First-principles data

formula & case & method & remark & result \\
\hline
the aqueous cleavage of the Si-O bond of Si(CH3)2-O in the ring Si(CH3)2O(SiH2O) (a cluster model of a low-k organosilicate) by F⁻ & 3 further explicit waters, etchant at 1 mol/L, associative path & PBE0-D3(BJ)/SMD//B3LYP-D4 & this method missed its lab check & ΔG‡(25 °C, largest rise from reactants or any earlier minimum) 40.3 kJ/mol; common logarithm of the transition-state theory (TST) rate per bond per second in 1 molar etchant at 25 °C 5.7 \\
wet-etch acid hydrolysis of the Si-O bond of Si(CH2OH)(OH)2-OSiH3 by H3O⁺ in water (cluster model of a low-κ film or silane monolayer) & 3 further explicit waters, etchant at 1 mol/L, associative path & r²SCAN-D4/SMD//B3LYP-D4 & this method missed its lab check; probably too high, as the hydronium must stay beside the bond & ΔG‡(25 °C, largest rise from reactants or any earlier minimum) 76.6 kJ/mol; common logarithm of the transition-state theory (TST) rate per bond per second in 1 molar etchant at 25 °C -0.6 \\
the aqueous cleavage of the Ti-O bond of Ti(OH)F2-OTi(OH)3 (a cluster model of TiO2) by F⁻ & 3 further explicit waters, etchant at 1 mol/L, an alternative to the lowest path found, a path on which the metal first binds the new group & r²SCAN-D4/SMD//B3LYP-D4 & this method missed its lab check; rough, as a constrained structure stands in for a saddle; the metal has fewer neighbors than in many solids, so may react far more easily than its film; the metal may hold too few waters; ωB97M-V's barriers on metals are below measured ones; forms with a further bridge, which can be much lower, were left out & ΔG‡(25 °C, largest rise from reactants or any earlier minimum) 54.4 kJ/mol \\
NH3-assisted hydrolysis of the Si–Ge bond in the SiGe cluster model SiH(OH)2-GeH3 in aqueous solution & 3 further explicit waters, etchant at 1 mol/L, associative path & PBE0-D3(BJ)/SMD//B3LYP-D4 & this method missed its lab check; ωB97M-V's barriers for Ge and SiGe are far above those from measured etch rates & ΔG‡(25 °C, largest rise from reactants or any earlier minimum) 48.9 kJ/mol; common logarithm of the transition-state theory (TST) rate per bond per second in 1 molar etchant at 25 °C 4.2 \\